Computed values

1. ScZr3Rh12 (space group P4/mmm), W substituting for Zr (site 2 of 2), 1 in 6: PBEsol+DMFT largest lasting moment of a d shell in the paramagnet 0.076 μB, largest instantaneous moment of a d shell 1.262 μB
2. BaCoTe2O8 (space group C2/m): r2SCAN+rVV10 volume 15.7 Å³/atom
3. AgHg2AlTe4 (space group I-42m), point defect Au_{Hg}, on 1 of 8 sublattice sites: GGA-PBEsol substitution energy 0.63 eV
4. Sc2Pt5Zn (1 0 0) (space group Pbam), 5.6 Å thick film: WC work function 3.76 eV
5. SrPd2Ga (space group Pmmn): r²SCAN volume 21.9 Å³/atom
6. ScTi2Pt9 (space group P4/mmm): GGA-PBEsol density of states within about 0.4 eV of the Fermi level 0.399 states/eV per atom
7. LaV2Si2C (space group P4/mmm), Ge substituting for Si, 1 in 8: HSEsol density of states within about 0.4 eV of the Fermi level 0.385 states/eV per atom
8. ZrRhCuSi2 (space group I-4m2), neutral Cu vacancy, 25-atom cell: HSE density of states within about 0.4 eV of the Fermi level 0.375 states/eV per atom
9. rock-salt MgSe (space group Fm-3m): evGW@r2SCAN calculated widest gap near the Fermi level 3.027 eV, calculated gap between filled and empty levels 3.027 eV [expt.: MgSe (zinc blende, F-43m): band gap = 4.05 eV (300 K)]
10. perovskite GdVO3 (0 0 1), 10.5 Å thick film: HSE (remark: not the ground state; doubtful) calculated band gap 2.06 eV
11. ordered Zr0.5Ti0.5NbN2 (space group P3m1), point defect V_{N} (q = 0) (next to 3 Nb and 3 Zr), supercell size: 32 atoms, reference: pure elements: PET-OMat-S (machine-learned potential) formation energy 2.82 eV
12. MgSc2O (space group R3m), (11-20) surface, 4.8 Å film: DFT-LDA work function 3.25 eV
13. CuS2C2O6F6 (space group P-1), sheet, 1 layer: r2SCAN+D3(BJ) ionization potential 6.91 eV
14. InAl3BAs5 (11-20) (space group R3m), 3.9 Å thick film: r²SCAN ionization potential 5.53 eV
15. ordered Cs0.5Rb0.5BrF (space group Cmcm): DFT-LDA (remark: doubtful) hole mass (harmonic mean over directions) 2.024 m_e
16. Au3Ag2In (0 0 1) (space group P2/m), 6.4 Å thick film: HSE (remark: doubtful: the k-mesh, or the interpolation on it, may be too coarse) density of states within about 0.2 eV of the Fermi level 0.321 states/eV per atom
17. CuAu2Te4 (space group C2/m), point defect V_{Cu} (q = 0), supercell size: 28 atoms, reference: pure elements: HSE (remark: doubtful: it includes the strain energy of another functional's geometry) formation energy -0.23 eV
18. SnAl4O7 (space group Pmn21), point defect Se_{O} (site 4 of 4), on 1 of 28 sublattice sites: HSE substitution energy 4.90 eV
19. Mn2CoAl3 (space group P4/mmm), Sn substituting for Al (12-fold site), 1 in 12: OFR2 density of states within about 0.4 eV of the Fermi level 0.450 states/eV per atom, spin polarisation near the Fermi level -27.92 %, net spin moment of the cell 18.7 μB, largest spin moment on one atom 2.434 μB
20. BaCa2Al (space group P21/m): r²SCAN density of states within about 0.4 eV of the Fermi level 0.887 states/eV per atom
21. IrPb4 (space group P4/nbm): GGA-PBEsol density of states within about 0.4 eV of the Fermi level 0.474 states/eV per atom
22. MnCoFe3Ni3 (space group I4mm): HSE03 density of states within about 0.4 eV of the Fermi level 0.341 states/eV per atom, spin polarisation near the Fermi level -35.50 %, largest spin moment on one atom 3.874 μB
23. YPd5Si (space group P4/mmm), point defect Cu_{Pd} (12-fold site), on 1 of 20 sublattice sites: PET-OMat-S (machine-learned potential) substitution energy 0.98 eV
24. Bi2MoO6 (space group P42/mnm), Nb substituting for Mo, 1 in 4: r2SCAN+rVV10 calculated widest gap near the Fermi level 0.903 eV, calculated gap between filled and empty levels 0.000 eV [expt.: undoped Bi2MoO6 (Pca21): band gap = 2.7 eV (approximate value)]
25. PdHgRh2O6 (space group Cmmm), point defect As_{O} (2-fold site), on 1 of 18 sublattice sites: HSE density of states within about 0.4 eV of the Fermi level 0.381 states/eV per atom
26. BaRhB (space group P4/nmm): r2SCAN+SOC density of states within about 0.2 eV of the Fermi level 0.513 states/eV per atom
27. CuZnF5 (space group C2/c): r²SCAN (remark: not the ground state) calculated widest gap near the Fermi level 3.761 eV, calculated gap between filled and empty levels 0.303 eV
28. AlCl3, sheet: r2SCAN+rVV10 electron affinity 1.99 eV
29. La5RuSn2, (010) surface slab, ≈12-Å-thick layer, indices in the ordered crystal's lattice basis: GGA-PBEsol lattice constant a 4.763 Å, lattice constant b 8.132 Å, mean distance to the nearest neighbour 2.948 Å, height between the outermost atoms 10.97 Å
30. Ba3Sr2Ca (space group Cmmm), point defect Ba_{Sr} (q = 0), periodic cell with 24 atoms: rMS-RPBEl density of states within about 0.4 eV of the Fermi level 1.477 states/eV per atom
31. orthorhombic CuGeO3, point defect Co_{Ge}, on 1 of 6 sublattice sites: r2SCAN+rVV10 (remark: not the ground state; doubtful: the moment doesn't fit the electron count, so bands are partly filled on this k-mesh) net spin moment of the cell 9.286 μB, largest spin moment on one atom 2.862 μB
32. CsTlTe (11-20) (space group P3m1), 9.9 Å thick film: r2SCAN+SOC electron affinity 2.18 eV